When an O atom (of a hydroxyl; neighbours Zn at 2.01 Å (which has 4 O), Zn at 2.06 Å (4 O), In at 2.34 Å (6 O); H at 0.968 Å; 0.97 Å from the defect) at interstitial H (charge -1; as a hydroxyl; nearest metals Zn at 2.6 Å, Zn at 2.7 Å, Zn at 2.8 Å, In at 2.9 Å and In at 3.3 Å) in amorphous InGaZnO4 (cooled at 270 K/ps) is calculated with HSE06 ΔSCF on r²SCAN geometries (remark: a learned potential made the glass; metals trap two of the electrons, and in HSE06 such forms are almost never as stable as charge +1; includes a lasting rearrangement of the glass; without the cell's charged background, about 0.2 eV higher per unit of positive charge), the core-level O 1s binding-energy shift (relative to its element's mean in the defect-free film) is 1.45 eV. When the reaction O-H* + (O)2AlCl* → (O)3Al* + HCl (later ligand exchange; following O-H* + AlCl3 → O-AlCl2* + HCl and then O-H* + O-AlCl2* → (O)2AlCl* + HCl; the grafted Al is bonded to two O and one OH of the surface) on OH-terminated amorphous SiO2 (4.1 OH/nm²) (surface supercell of 1.45 nm²) is calculated with transition-state theory on RPBE//r²SCAN+rVV10 (remark: r2SCAN+rVV10 missed its lab check on barriers; one patch of a glass that a learned potential made; the products lie above the transition state), the log10 of the rate constant of crossing the barrier in s⁻¹ (100 °C) is 1.1, the log10 of the rate constant of crossing the barrier in s⁻¹ (200 °C) is 3.6, the log10 of the rate constant of crossing the barrier in s⁻¹ (300 °C) is 5.3 and the log10 of the rate constant of crossing the barrier in s⁻¹ (400 °C) is 6.4.